Simulation summary

Compound & Space group & Method & Computed band gap [eV] \\
\hline
intermetallic Ag3Bi & Pmmn, #59 & DFT-HSE06 & 0.00 \\